Calculated properties

With GGA-PBE, we obtain for HfCo₂PtSi₄ (space group No. 6) a formation energy of -0.45 eV per atom.